| compound | symmetry | case | theory | result |
|---|---|---|---|---|
| ordered MoS$_{1.5}$Se$_{0.5}$ | C2/m | - | PBE+D3(BJ) | volume per atom 18 Å^3/atom |
| Al$_{6}$As$_{2}$PSb$_{3}$ | Cm | +0.75% shear deformation between [100] and [010] | HSE06@PBE | theoretical band gap 1.1 eV |